First-principles data

With HSE06, we obtain for the H(i)-Ge(Si) complex in beta-Si3N4 (P63/m, #176) (charge 0, spin 1/2, about Cs symmetry, nucleus: N with 2 Si at 1.72 Å and 1 Ge at 1.85 Å, 1.85 Å from the atom with the most spin) (remark: this charge is never the stable one) an isotropic ¹⁴N hyperfine coupling a of 11.1 MHz, an axial ¹⁴N hyperfine coupling b (A∥ = a + 2b) of 7.94 MHz, a quadrupole coupling eQVzz/h of ¹⁴N of -1.96 MHz, a field-gradient asymmetry η of 0.35, a net spin on the atom (in its Voronoi cell) of 0.138 electrons and a net s spin on the atom (in its PAW sphere) of 0.006 electrons.